- orthorhombic MgCd3Te4 (space group Amm2, No. 38), Cd_i: HSE (remark: further charges may be stable) (2+/0) defect level above the top of the valence band 1.61 eV, (2+/0) defect level below the bottom of the conduction band 0.30 eV
- 2H-MoS2, P_Mo: HSE (remark: further charges may be stable; this method failed its lab check on such levels) acceptor ionization energy (0/1−) 0.40 eV, (0/1−) defect level below the bottom of the conduction band 0.93 eV
- rock-salt PbTe (space group Fm-3m), F on Te's site: HSE (remark: further charges may be stable) (1+/1−) defect level above the top of the valence band 1.07 eV, (1+/1−) defect level below the bottom of the conduction band 0.08 eV
- amorphous Zn–Sn–O (20 at.% Zn, 20 at.% Sn and 60 at.% O), Co_i, mean over sites: HSE (remark: this method failed its lab check; a learned potential made the glass; only 2 of 6 sites gave a value) (2+/0) defect level above the top of the valence band 3.21 eV, (2+/0) defect level below the bottom of the conduction band -0.62 eV
- BaGa4O7 (space group Pmn21), La on Ba's site: r2SCAN with HSE06 band edges (1+/0) defect level above the top of the valence band 4.55 eV, donor ionization energy (1+/0) 0.03 eV, acceptor ionization energy (0/1−) 4.58 eV, (0/1−) defect level below the bottom of the conduction band 0.00 eV
- monoclinic Cu2InGaTe2Se2 (space group C2, No. 5), Co_Cu, site 2b at 0 0.27 0.5: HSE (1+/0) defect level above the top of the valence band 0.49 eV, donor ionization energy (1+/0) 0.49 eV
- anatase TiO2 (space group I41/amd), Cl on O's site: r2SCAN with HSE06 band edges (remark: further charges may be stable) (1+/0) defect level above the top of the valence band 3.63 eV
- TlPt2Se3 (space group P-3m1), I on Se's site: DD-RSH-CAM (1+/0) defect level above the top of the valence band 0.61 eV, donor ionization energy (1+/0) 0.31 eV
- monoclinic Li4SeO5 (space group C2/c, No. 15), O_i: r2SCAN with HSE06 band edges (remark: further charges may be stable) (0/2−) defect level above the top of the valence band 2.98 eV, (0/2−) defect level below the bottom of the conduction band 1.83 eV
- orthorhombic Zn2BeO3 (space group Imm2, No. 44), vanadium-on-Zn substitution: r2SCAN with HSE06 band edges (remark: further charges may be stable) (3+/2+) defect level above the top of the valence band 1.21 eV
- Sm3Au3Bi4 (space group I-43d), Sm antisite on the Au site: HSE (remark: 4f levels left out) (2+/1+) defect level above the top of the valence band 0.27 eV, (2+/1+) defect level below the bottom of the conduction band 0.50 eV, (1+/0) defect level above the top of the valence band 0.65 eV, donor ionization energy (1+/0) 0.12 eV
- 1T-PtS2, V_S: HSE acceptor ionization energy (0/1−) 0.77 eV, (0/1−) defect level below the bottom of the conduction band 0.45 eV
- monoclinic ZrO2 (space group P21/c), Ge on Zr's site next to Si on Zr's site: HSE (remark: some electrons of Ge_Zr–Si_Zr(-4) may be the host's own; a level of Ge_Zr–Si_Zr may be missing) (2−/4−) defect level above the top of the valence band 5.28 eV, (2−/4−) defect level below the bottom of the conduction band 0.01 eV
- tetragonal AgCu2SbS4 (space group I-42m, No. 121), N_S: HSE acceptor ionization energy (0/1−) 0.02 eV, (0/1−) defect level below the bottom of the conduction band 0.69 eV
- ZnMoTeO6 (space group P21212), Mo vacancy: r2SCAN+rVV10 with HSE06 band edges (2+/1+) defect level above the top of the valence band 1.30 eV, (2+/1+) defect level below the bottom of the conduction band 2.83 eV, (1+/0) defect level above the top of the valence band 1.48 eV, donor ionization energy (1+/0) 2.65 eV, (0/2−) defect level above the top of the valence band 1.57 eV, (0/2−) defect level below the bottom of the conduction band 2.56 eV
- orthorhombic TlAgTe (space group Pnma, No. 62), Te_Tl: HSE (remark: further charges may be stable) (1+/1−) defect level above the top of the valence band 0.20 eV, (1+/1−) defect level below the bottom of the conduction band 0.88 eV
- Bi2Se2S (space group R3m), Se vacancy, site 3a at 0 0 0.39: HSE (remark: further charges may be stable) (2+/0) defect level above the top of the valence band 0.94 eV, (2+/0) defect level below the bottom of the conduction band 0.17 eV
- cubic Cd3ZnSe4 (space group P-43m, No. 215), Cd_i: r2SCAN+rVV10 with HSE06 band edges (remark: further charges may be stable) (2+/1+) defect level above the top of the valence band 1.63 eV, (2+/1+) defect level below the bottom of the conduction band 0.06 eV, (1+/0) defect level above the top of the valence band 1.68 eV, donor ionization energy (1+/0) 0.02 eV
- chalcopyrite CuBSe2, As_Se: HSE acceptor ionization energy (0/1−) 0.61 eV, (0/1−) defect level below the bottom of the conduction band 1.79 eV
- rhombohedral LaAlO3 (space group R-3c, No. 167), V_O-F_O: r²SCAN (3+/2+) defect level above the top of the valence band 2.62 eV, (2+/1+) defect level above the top of the valence band 3.01 eV
- B-Ta2O5 (space group C2/c, No. 15), Pd_Ta: r2SCAN with HSE06 band edges (1+/0) defect level above the top of the valence band 0.89 eV, donor ionization energy (1+/0) 3.80 eV, acceptor ionization energy (0/1−) 1.31 eV, (0/1−) defect level below the bottom of the conduction band 3.38 eV, (1−/2−) defect level above the top of the valence band 2.76 eV, (1−/2−) defect level below the bottom of the conduction band 1.93 eV
- InP, O_P: HSE (1+/0) defect level above the top of the valence band 1.08 eV, donor ionization energy (1+/0) 0.34 eV, acceptor ionization energy (0/1−) 1.41 eV, (0/1−) defect level below the bottom of the conduction band 0.00 eV
- GaAs, Au_Ga: DD-RSH-CAM (remark: further charges may be stable; this method failed its lab check on such levels) acceptor ionization energy (0/1−) 0.49 eV [lab value: GaAs (F-43m): defect level above the valence band = 0.397 eV (for Au, acceptor, substitutional, DLTS)]
- orthorhombic HfO2 (space group Pca21, No. 29), W_Hf: r2SCAN with HSE06 band edges (remark: further charges may be stable) (1−/3−) defect level above the top of the valence band 5.01 eV, (1−/3−) defect level below the bottom of the conduction band 1.07 eV
- tetragonal Ca5Bi3F (space group I4/mcm, No. 140), O_Bi, site 8h at 0.34 0.84 0: HSE (1+/0) defect level above the top of the valence band 0.14 eV, donor ionization energy (1+/0) 0.28 eV, acceptor ionization energy (0/1−) 0.42 eV, (0/1−) defect level below the bottom of the conduction band 0.00 eV
- monoclinic GaAl2Sb3 (space group Cc, No. 9), H_i: DD-RSH-CAM (1+/1−) defect level above the top of the valence band 0.54 eV, (1+/1−) defect level below the bottom of the conduction band 1.10 eV
- monoclinic MgGa4O7 (space group C2/c, No. 15), Ga_i: DD-RSH-CAM (3+/1+) defect level above the top of the valence band 4.93 eV, (3+/1+) defect level below the bottom of the conduction band 1.56 eV
- stannite-type Cu2ZnGeS4, F_S: HSE (1+/1−) defect level above the top of the valence band 0.88 eV, (1+/1−) defect level below the bottom of the conduction band 0.76 eV
- titanite-type CaAlSiO4F, V_Al: DD-RSH-CAM (remark: further charges may be stable) acceptor ionization energy (0/1−) 2.89 eV, (0/1−) defect level below the bottom of the conduction band 6.73 eV, (1−/2−) defect level above the top of the valence band 3.87 eV, (1−/2−) defect level below the bottom of the conduction band 5.76 eV
- wurtzite BeO, Li_Be-Li_Be: r²SCAN (remark: the host may rearrange around Li_Be–Li_Be(+1)) (1+/0) defect level above the top of the valence band -0.17 eV
- monoclinic LiBa2ReN4 (space group P21/m, No. 11), La_Ba, site 2e at 0.76 0.25 0.95: r2SCAN with HSE06 band edges (remark: further charges may be stable) (1+/0) defect level above the top of the valence band 2.77 eV
- olivine-type Ca2GeO4, N_O, site 4c at 0.41 0.25 0.26: r2SCAN with HSE06 band edges (3+/2+) defect level above the top of the valence band 0.84 eV